Simulation summary

Task: estimate the r2SCAN meta-GGA result for Pb2FeNbO6 (space group P4/mmm) (-1.6% biaxial strain in the (001) plane).
Answer: volume 12.6 Å3/atom